crystal & space group & theory & remark & result \\
\hline
tetragonal Ba₄As₂O(001) covered by tetragonal Mo₅Ge₃(100) & - & r²SCAN+rVV10 & this method failed a lab check: work of separation & work of separation 1.25 J/m^2 \\
SrZrO₃ & Pnma & r²SCAN+rVV10 & - & calculated band gap Eg with spin–orbit coupling (SOC) 4.26 eV \\
rhombohedral KErTe₂(101̄4) contacted by cubic ScPt₃(110) & - & r²SCAN+rVV10 with HSE06 band edges & this method failed a lab check: a barrier's change between two metals on one substrate; 4f levels left out & Schottky barrier height for electrons 0.57 eV; Schottky barrier height for holes 1.07 eV \\
In₀.₀₆₂₅Al₀.₄₃₇₅Ga₀.₅N/GaN heterojunction (substrate: GaN(101̄0)) & - & HSE06 + spin-orbit coupling & this method failed a lab check: barrier for holes & valence band offset ΔEv (positive if lower in GaN) -0.238 eV \\